| compound | system | theory | remark | energy relative to the wurtzite-type (B4) structure [meV per formula unit] |
|---|---|---|---|---|
| layered hexagonal (held flat) AlN with Ga on 16.7% of the cation sites | stress-free, one quasi-random Al40Ga8N48 cell | r2SCAN+rVV10 | not checked against measurements | 289.1 |
| sphalerite-type AlN with In occupying 33.3% of the cation sublattice | stress-free, one quasi-random Al32In16N48 cell | r2SCAN+rVV10 | not checked against measurements | 18.7 |